Compound & Symmetry & Functional & Static dielectric constant \\
\hline
LuGaNb₂O₈ & Cm & DFT-PBEsol & 20.3 \\